DFT results

formula & system & theory & remark & average initial-state O 1s core-level binding energy shift relative to the same atoms in the defect-free structure [eV] \\
\hline
low-density a-InGaZnO$_4$ (ρ = 5.24 g/cm³) & 9 non-hydroxyl O atoms (those within 4 Å of the defect) at interstitial H (charge +1; as a hydroxyl; nearest metals In at 2.6 Å, In at 2.7 Å, In at 2.7 Å, Zn at 2.7 Å and Zn at 3.6 Å) & DFT-r2SCAN & not checked against measurements; a learned potential made the glass; without the cell's charged background, about 0.2 eV higher per unit of positive charge & 0.21 \\